Calculated properties

GGA-PBEsol predicts that Al₂PAs (R3m) (P = 6 GPa) (remark: without LO-TO splitting) has a highest zone-center phonon frequency of 453 cm⁻¹.
MACE-MPA-0 (machine-learned potential) gives Sr₂FeTaO₆ (P4/mmm) (+0.5% axial strain in the [100] direction) an energy relative to the unstrained cell of 0.249 meV/atom and a uniaxial stress, positive in tension of 1.212 GPa.
PBE+D3(BJ) predicts that Bi₃SbSeTe₅ (Cm) (+2% biaxial strain parallel to (100)) has an energy relative to the unstrained cell of 5.082 meV/atom and a mean in-plane stress, positive in tension of 1.245 GPa.
SCAN predicts that PbBrI (P3m1) has a computed band gap of 2.6 eV.